Computed values

## ordered Mg0.25Cd0.75Se0.25Te0.75 (R3m, no. 160), sheared by +2.4% between the [11-20] and [0001] axes
PET-OMat-S (machine-learned potential) results
lowest zone-centre optic mode frequency (negative when imaginary): 23.69 cm⁻¹

## gallium oxide (Ga2O3) (C2/m, no. 12)
PBEsol results
average first-shell bond length around the Ga site: 2.139 Å

## AgAu2TlTiS4 (P-42m, no. 111)
PBEsol results
compression modulus: 51 GPa

## ZnGaSbTe (R3m, no. 160)
r2SCAN+D3(BJ)-ATM results
mean atomic volume: 28.4 A^3/atom